DFT results

| crystal | space group | case | method | remark | calculated gap between filled and empty levels [eV] |
|---|---|---|---|---|---|
| Sn2GeSi5 | Cm | Al substituting for Si (site 1 of 3), 20% Al | DFT-PBEsol | - | 0.000 |
| BiGeSb3Te7 | P3m1 | - | rev-vdW-DF2 | - | 0.167 |
| As2PbSi | R3m | Si-site In, -1.5% biaxial strain in the (0001) plane (indexed on the ordered cell), 1 in 7 | PBE+D3(BJ) | - | 0.000 |
| SbTe | P-3m1 | - | PBE+D3(BJ) | - | 0.025 |
| GeMgN2 | R3m | N-site C (next to 1 Ge), 1 out of 32 | DFT-PBE | doubtful: the moment doesn't fit the electron count, so bands are partly filled on this k-mesh | 0.000 |
| SnSi4 | Cm | Al substituting for Sn (site 2 of 2), 1 in 6 | DFT (r2SCAN) | - | 0.000 |
| S2Zr | P21/c | neutral native Zr interstitial, supercell size: 24 atoms | DFT-PBE | - | 0.000 |
| SSeTeZn3 | P3m1 | Se-site Sb, 1 out of 4 | PBE0 | - | 0.000 |